Simulation summary

At the HSE06 on r2SCAN geometries level, an H on metal at an O vacancy holding two H (charge 0) in non-crystalline InGaZnO4 (remark: such values missed their lab check, which had only other elements; a learned potential made the glass; some sites aren't minima in HSE06; some sites include a lasting rearrangement of the glass) shows a size of the quadrupole coupling C_Q of ²H (mean over the 6 sites where it's bonded to 1 In and 1 Zn) of 0.060 MHz and a size of the quadrupole coupling C_Q of ²H (mean over the 5 sites where it's bonded to 2 Zn) of 0.062 MHz.